Simulation summary

## La3IrPt2 [C2/m]
r2SCAN results
shortest distance between two atoms: 2.852 Å

## Rb2LiTiCl6 [P-3m1], (10-10) surface, 12.1 Å film
HSE06 results
remark: doubtful: the cells may differ in a second way, such as a distortion that only some of them made, so their differences needn't come from the stated change
shortest distance between two atoms: 2.389 Å

## La3AgO6 [P2/m]
HSE06 results
shortest distance between two atoms: 1.988 Å

## Pb4CdTe5 [C2/m]
HSE06 results
shortest distance between two atoms: 3.086 Å

## wolframite-type NiMoO4
PBEsol results
remark: not the ground state
shortest distance between two atoms: 1.806 Å

## HfSnO4 [P2/c]
HSE06 results
shortest distance between two atoms: 2.027 Å

## Ni7Si3 [C2/m]
r2SCAN results
shortest distance between two atoms: 2.287 Å

## InAlS2 [C2]
PBEsol results
shortest distance between two atoms: 2.258 Å

## Si2CGe [C2/m]
PBEsol results
shortest distance between two atoms: 1.520 Å

## LaY3S6 [P21/m]
HSE06 results
shortest distance between two atoms: 2.655 Å

## Ca2ScCu9 [C2/m]
r2SCAN results
shortest distance between two atoms: 2.450 Å

## TaO2 [P21/c]
HSE06 results
shortest distance between two atoms: 1.948 Å

## ordered In0.8Ga0.2As0.6Sb0.4 [Cm]
r2SCAN results
shortest distance between two atoms: 2.471 Å

## Y6AuSe5 [C2/m]
PBEsol results
shortest distance between two atoms: 2.849 Å

## PdAgF4 [C2/m]
PBEsol results
shortest distance between two atoms: 1.956 Å

## Mg3Y4Ru2 [P2/m]
r2SCAN results
shortest distance between two atoms: 2.462 Å